{"compound": "wurtzite gallium nitride", "system": "N_{Ga} center, charge +3, Cs symmetry, local vibrational mode: the 6th highest of 6, mostly of atoms other than the defect's N, in a phonon gap", "method": "r²SCAN", "remark": "its lab check passed, but had no case like this", "Δω_harm (¹⁴N → ¹⁵N at the defect N) [cm⁻¹]": -0.5}
{"compound": "wurtzite ZnO", "space_group": "P63mc", "system": "Mg on Zn's site next to interstitial Li, charge +1, Cs symmetry, local vibrational mode: the 2nd highest of 5", "method": "r²SCAN", "remark": "its lab check passed, but had no case like this; may lie within the host's longitudinal optical band", "harmonic frequency shift on replacing the defect's ⁷Li with ⁶Li [cm⁻¹]": 18.0}
{"compound": "beta-Ga2O3", "space_group": "C2/m", "system": "Si on Ga's site next to interstitial O, charge +1, at a 4-fold site of Ga and a 3-fold site of O, Cs symmetry, local vibrational mode: the 4th highest of 5, shared by the defect's Si and O", "method": "r²SCAN", "remark": "its lab check passed, but had no case like this", "harmonic vibrational frequency shift on substituting ³⁰Si for the defect's ²⁸Si [cm⁻¹]": -10.0, "isotopic shift in harmonic frequency when the defect's ¹⁶O is replaced by ¹⁸O [cm⁻¹]": -10.7, "¹⁶O → ¹⁸O isotope shift of the harmonic frequency for an O atom 1.64 Å from the defect Si atom [cm⁻¹]": -17.1}
{"compound": "hexagonal La2O3", "space_group": "P-3m1", "system": "N on O's site next to N on O's site, charge +3, at a 4-fold site of O, C2h symmetry, local vibrational mode: the only one, mainly a stretch of N-N", "method": "r²SCAN", "remark": "its lab check passed, but had no case like this", "¹⁴N → ¹⁵N isotope shift of the harmonic frequency with both defect N atoms substituted [cm⁻¹]": -63.7}
{"compound": "zinc-blende GaAs", "space_group": "F-43m", "system": "Zn on Ga's site next to interstitial Li, charge 0, C2v symmetry, local vibrational mode: the 3rd highest of 3", "method": "r²SCAN", "harmonic frequency shift on replacing the defect's ⁷Li with ⁶Li [cm⁻¹]": 25.0}
{"compound": "tetragonal ZrSiO₄ (zirconium silicate)", "space_group": "I4₁/amd", "system": "La_{Zr}–Hᵢ, charge 0, C1 symmetry, local vibrational mode: the highest of 4, mainly a stretch of O-H", "method": "r²SCAN", "remark": "rough, as the stretch pulls hard on its neighbours", "H→D isotope shift of the defect's harmonic vibrational frequency [cm⁻¹]": -887.3, "harmonic isotopic frequency ratio ω_H/ωD (D substituted for the H atom of the defect)": 1.373, "¹⁶O → ¹⁸O isotope shift of the harmonic frequency for an O atom 0.99 Å from the defect H atom [cm⁻¹]": -10.6}
{"compound": "cubic yttrium oxide", "space_group": "Ia3̄", "system": "Si_{Y}–Hᵢ, charge +2, C1 symmetry, local vibrational mode: the 2nd highest of 7, a bend or wag of H across its bond to O", "method": "r²SCAN", "¹⁶O → ¹⁸O isotope shift of the harmonic frequency for an O atom 0.99 Å from the defect H atom [cm⁻¹]": -2.7}
{"compound": "2H-tungsten disulfide", "system": "C_{S}–C_{S}, 2H polytype, at the measured lattice, charge 0, D3h symmetry, local vibrational mode: the highest of 5, shared by the defect's C and C, 2-fold degenerate", "method": "r²SCAN", "harmonic vibrational frequency shift on substituting ¹³C for both ¹²C atoms of the defect [cm⁻¹]": -26.9}
{"compound": "α-calcium fluoride", "system": "O_{F}–O_{F}, charge +2, Cs but nearly C2v symmetry, local vibrational mode: the only one, mainly a stretch of O-O", "method": "r²SCAN", "harmonic isotopic frequency shift on replacing ¹⁶O with ¹⁸O at both O sites of the defect [cm⁻¹]": -87.1}
{"compound": "alpha-quartz germanium dioxide", "system": "Y_{Ge}–Hᵢ, charge 0, C1 symmetry, local vibrational mode: the 4th highest of 4, mostly of atoms other than the defect's H, in a phonon gap", "method": "r²SCAN", "remark": "its lab check passed, but had no case like this", "H→D isotope shift of the defect's harmonic vibrational frequency [cm⁻¹]": -9.1, "harmonic isotopic frequency ratio ω_H/ωD (D substituted for the H atom of the defect)": 1.025, "¹⁶O → ¹⁸O isotope shift of the harmonic frequency for an O atom 0.98 Å from the defect H atom [cm⁻¹]": -14.4}
{"compound": "wurtzite BeO", "space_group": "P63mc", "system": "B on Be's site next to interstitial H, charge 0, Cs symmetry, local vibrational mode: the 2nd highest of 3, a bend or wag of H across its bond to B", "method": "r²SCAN", "H→D isotope shift of the defect's harmonic vibrational frequency [cm⁻¹]": -507.1, "harmonic isotopic frequency ratio ω_H/ωD (D substituted for the H atom of the defect)": 1.383}
{"compound": "o-hafnium oxide", "space_group": "Pca2₁", "system": "N_{O}–V_{O}, charge +3, at a 3-fold site of O, C1 symmetry, local vibrational mode: the only one, mainly a stretch of O-N", "method": "r²SCAN", "remark": "its lab check passed, but had no case like this; may lie within the host's longitudinal optical band", "Δω_harm (¹⁴N → ¹⁵N at the defect N) [cm⁻¹]": -14.2, "¹⁶O → ¹⁸O isotope shift of the harmonic frequency for an O atom 1.52 Å from the defect N atom [cm⁻¹]": -16.7}
{"compound": "cubic indium oxide", "system": "Mo_{In}–N_{O}, charge +1, C1 symmetry, local vibrational mode: the 2nd highest of 2, in a phonon gap", "method": "r²SCAN", "remark": "its lab check passed, but had no case like this; may lie within the host's longitudinal optical band", "Δω_harm (¹⁴N → ¹⁵N at the defect N) [cm⁻¹]": -1.3}
{"compound": "C", "space_group": "Fd-3m", "system": "Si on C's site next to interstitial C, charge +1, C1 but nearly Cs symmetry, local vibrational mode: the 2nd highest of 3", "method": "r²SCAN", "¹²C→¹³C isotope shift of the harmonic frequency for the defect's C atom [cm⁻¹]": -29.0}
{"compound": "w-aluminum nitride", "system": "C_{N}–Hᵢ, charge +1, Cs symmetry, local vibrational mode: the highest of 2, mainly a stretch of C-H", "method": "r²SCAN", "H→D isotope shift of the defect's harmonic vibrational frequency [cm⁻¹]": -787.7, "harmonic isotopic frequency ratio ω_H/ωD (D substituted for the H atom of the defect)": 1.361, "¹²C→¹³C isotope shift of the harmonic frequency for the defect's C atom [cm⁻¹]": -8.8}
{"compound": "B1 magnesium oxide", "system": "N_{O} center, charge +4, Cs symmetry, local vibrational mode: the 2nd highest of 4, an asymmetric O-N-O stretch", "method": "r²SCAN", "remark": "its lab check passed, but had no case like this", "Δω_harm (¹⁴N → ¹⁵N at the defect N) [cm⁻¹]": -14.3}